## Bi$_3$Mg$_4$K (R$\bar{3}$m)
HSE06 hybrid DFT results
formation enthalpy: -0.43 eV atom⁻¹

## AgCaGe (P6$_3$/mmc)
BEEF-vdW results
atomic volume: 22.9 Å³ per atom

## AlNiCoNb (F$\bar{4}$3m), -1% biaxial strain in the (001) plane
DFT (PBEsol) results
atomic volume: 12.8 Å³ per atom

## Al$_6$Zr (Fm$\bar{3}$m)
r2SCAN meta-GGA results
remark: doubtful
mean density of states in a window of roughly ±0.2 eV centred on E$_F$: 0.452 states/eV per atom

## BiCr$_2$Te$_6$ (P$\bar{3}$1m), spins alternating (11-20) planes
HSE06 hybrid DFT results
net spin moment: 0.00 μ_B/atom

## TlFe$_2$S$_2$ (I4/mmm)
PBEsol+DMFT results
maximum long-time d-shell magnetic moment in the paramagnetic phase: 0.218 μB
maximum short-time (τ = 0) d-shell moment: 1.817 μB
mass enhancement factor: 1.352

## awaruite (FeNi$_3$), +4.5% biaxial strain in the (111) plane
DFT-LDA results
net spin moment: 1.19 μ_B/atom
experiment: unstrained FeNi3 (Cu3Au type, Pm-3m): saturation moment per atom 1.2 μB (ordered, approximate)

## Cd$_5$MgSe$_3$Te$_3$ (Pm)
HSE06 hybrid DFT results
atomic volume: 31.6 Å³ per atom

## Al$_4$NiPtAgCo (Pmmm)
r2SCAN meta-GGA results
net spin moment: 0.15 μ_B/atom

## CoW$_8$ (I4/mmm)
r2SCAN meta-GGA results
spin polarization near the Fermi level: 16.58 %

## GaAlCoY (Cmc2$_1$)
DFT (PBEsol) results
minimum optical phonon frequency ω$_{min}$ at the Γ point (imaginary modes negative): 110.5 1/cm

## ZnCuRuMg (Pmmm), +3.6% biaxial strain in the (001) plane, other dimensions held
DFT (PBEsol) results
mean density of states in a window of roughly ±0.2 eV centred on E$_F$: 0.496 states/eV per atom
⟨v$_F$⟩: 3.843 10⁵ m/s
strain energy per atom: 31.60 meV/atom
mean in-plane stress (negative in compression): 9.828 GPa

## AuCuK$_2$Cl$_6$ (I4/mmm)
SevenNet-0 (machine-learned potential) results
formation enthalpy: -1.11 eV atom⁻¹

## InZnCe (P6$_3$/mmc), +1.5% biaxial strain in the (11-20) plane
DFT (PBEsol) results
unit cell dimension a: 4.808 angstrom
cell length c: 6.953 angstrom
ρ$_{calc}$: 7.735 g/cm3
mean nearest-neighbor separation: 2.910 angstrom
shortest Ce nearest-neighbour distance: 3.244 angstrom
longest center-to-vertex distance in the Ce coordination polyhedron: 3.476 angstrom

## C4H12Ge (Pnma)
r2SCAN+D3(BJ) results
electron band mass: 0.54 mₑ

## CoTi$_3$S$_6$ (R3), R3 order with 50% unlike pairs
PET-OMat-S (machine-learned potential) results
formation enthalpy: -1.16 eV atom⁻¹

## Fe$_4$BaO$_7$ (P6$_3$/m)
TM results
remark: not the ground state
net spin moment: 1.55 μ_B/atom

## InCoRuZr (F$\bar{4}$3m)
MACE-MPA-0 (machine-learned potential) results
speed of sound (longitudinal, polycrystalline): 5.175 km/s
S-wave velocity of the polycrystalline material: 2.773 km/s
elastic Debye temperature θ$_D$: 363.0 K

## RbBrF$_6$ (R$\bar{3}$m)
DFT (PBEsol) results
ρ$_{calc}$: 3.352 g/cm3
mean nearest-neighbor separation: 2.043 angstrom

## GeHfO$_3$ (Pm$\bar{3}$m), at 12 GPa
DFT-LDA results
remark: doubtful
reciprocal of the direction-averaged inverse hole effective mass: 1.579 mₑ

## scheelite-type MoSrO$_4$, at 4 GPa
r2SCAN meta-GGA results
remark: doubtful
reciprocal of the direction-averaged inverse hole effective mass: 2.376 mₑ

## InAlPSb (P-4m2)
r2SCAN meta-GGA results
ρ$_{calc}$: 4.479 g/cm3
mean nearest-neighbor separation: 2.550 angstrom
unit cell dimension a: 4.251 angstrom
cell length c: 12.09 angstrom
average nearest-neighbor distance at the 4-coordinate In site: 2.674 angstrom

## Ni$_2$MoW (P4/mmm), on the lattice of WMoRu2
r2SCAN meta-GGA results
mean density of states in a window of roughly ±0.2 eV centred on E$_F$: 1.034 states/eV per atom
⟨v$_F$⟩: 3.369 10⁵ m/s
G$_H$: 69.93 GPa
Hill Young's modulus E$_H$: 181.2 GPa
C11: 279.6 GPa
C12: 67.92 GPa

## Pd$_8$Rh (I4/mmm), +1.5% biaxial strain in the (001) plane
GFN1-xTB (tight binding) results
strain energy per atom: 0.479 meV/atom
mean in-plane stress (negative in compression): 0.468 GPa